First-principles data

otherwise adsorbate-free InP(001)-2×4 with cation–anion mixed dimers, reaction AsH2C(CH3)3(g) + Cl* → AsHC(CH3)3* + HCl(g) (exchange with a surface group; the molecule's H atom bonds to the surface group's Cl atom, and the rest of the molecule stays on the surface) at a surface In atom, H* on a neighboring P, 2.77 nm² periodic cell
functional: r2SCAN+rVV10
remark: its k-points omit Γ, so the gap may be too wide
E_HOMO − E_vac of the slab before the reaction step: -5.05 eV
vacuum-referenced LUMO level of the slab prior to the reaction: -3.72 eV
position of the slab's highest filled level on the vacuum scale following the reaction and release of any volatile product: -3.91 eV

Si(100)-2×1 with the dangling bond of every dimer atom saturated by one H, etch step (*Si)2(*SiH)SnH + H(g) → (*Si)(*SiH)SnH2 + *Si• (H• breaking the Sn-Si back bond, from the Sn side; Sn in place of the reacting Si atom), simulation box with 1.18 nm² in-plane area
functional: r2SCAN+rVV10
remark: its k-points omit Γ, so the gap may be too wide
E_HOMO − E_vac of the slab before reaction: -5.16 eV
E_LUMO − E_vac of the slab before reaction: -3.50 eV

AlN(10-10) with each surface Al terminated by one F and each surface N by one H, etch step *Al + *NH2 + HCl(g) → *Al-Cl + NH3(g) (HCl turning NH2 into NH3; once the site has reacted with 1 HCl), simulation box with 0.93 nm² in-plane area
functional: r2SCAN+rVV10
remark: includes the relief of any strain from the step before
highest occupied orbital energy ε_HOMO of the slab relative to E_vac (post-step, any volatile product removed): -8.42 eV
bottom of the slab's unoccupied states relative to vacuum at the end of the step, with any evolved gas removed: -3.39 eV
outward surface dipole change per cell from before to after the step, with any gas-phase product removed: 0.10 e Å

β-Si3N4(10-10) with 4.5 NH2 and 4.5 NH per nm², etch step (*N)SiF3 + HF(g) + H2O(g) → *NH + H2O(g) + SiF4(g) (HF breaking the last Si-N back bond, with H2O as the proton's relay; once the site has reacted with 2 HF; the site also has a dative bond to *NH2), 1.32 nm² cell
functional: r2SCAN+rVV10
E_HOMO − E_vac of the slab before reaction: -4.98 eV
E_LUMO − E_vac of the slab before reaction: -0.89 eV
highest occupied orbital energy ε_HOMO of the slab relative to E_vac (post-step, any volatile product removed): -4.79 eV
bottom of the slab's unoccupied states relative to vacuum at the end of the step, with any evolved gas removed: -0.76 eV

otherwise clean GaP(110) surface, reaction AsH2* + H* → AsH* + H2(g) (elimination from an adsorbed fragment; the group's H leaves with the other site's H) at two bonded surface atoms (Ga-AsH2 and P-H), simulation box cross-sectional area: 1.25 nm2
functional: r2SCAN+rVV10
remark: its k-points omit Γ, so the gap may be too wide
E_HOMO − E_vac of the slab before the reaction step: -5.77 eV
vacuum-referenced LUMO level of the slab prior to the reaction: -3.88 eV
position of the slab's highest filled level on the vacuum scale following the reaction and release of any volatile product: -5.65 eV

Ge(100)-(2×1), with one Br on each dimer atom, etch step (*Ge)GeBr3 + HBr(g) → *GeH + GeBr4(g) (HBr breaking the last Ge-Ge back bond; once the site has reacted with 2 HBr), 1.28 nm² cell
functional: r2SCAN+rVV10
remark: includes the strain of a crowded layer; its k-points omit Γ, so the gap may be too wide
E_HOMO − E_vac of the slab before reaction: -6.05 eV
E_LUMO − E_vac of the slab before reaction: -4.69 eV

(110) CuBr, periodic surface cell, 1.78 nm² in area
functional: HSE06-D3(BJ)//r2SCAN+rVV10
remark: the whole slab distorted, so it may not be the real surface
valence band maximum of the slab relative to vacuum: -6.27 eV
lowest empty electronic level of the slab, measured from vacuum: -3.73 eV

α-Al2O3(1-102) hydroxylated to 4.1 terminal OH and 4.1 bridging OH per nm², etch step *Al + *OH + HF(g) + NH3(g) → *Al-F + H2O(g) + NH3(g) (HF turning OH into H2O, with NH3 as the proton's relay), simulation box with 1.22 nm² in-plane area
functional: r2SCAN+rVV10
E_HOMO − E_vac of the slab before reaction: -6.53 eV
E_LUMO − E_vac of the slab before reaction: -1.34 eV
highest occupied orbital energy ε_HOMO of the slab relative to E_vac (post-step, any volatile product removed): -6.79 eV
bottom of the slab's unoccupied states relative to vacuum at the end of the step, with any evolved gas removed: -1.76 eV